Calculated properties

| Crystal | Case | Theory | Remark | Core-level Mo 3d5/2 binding energy (from the Fermi level, calibrated to one measured line) [eV] | Core-level Mo 3d5/2 binding-energy shift (relative to the substrate's own line) [eV] |
|---|---|---|---|---|---|
| Mo(110), with half a layer of O in threefold hollows (2×1) | surface Mo atom (bonded to O and 10 Mo, and to C of the adsorbate; 1.0 Å below the adsorbate-free surface's top heavy atom) beside reacted ZnEt2 (split into C2H5Zn (on Mo) and C2H5 (on Mo)), coverage 0.89 per nm² | RPBE ΔSCF on r²SCAN+rVV10 geometries | its lab check passed, but had no case like this; other products may be lower | 228.10 | 0.20 |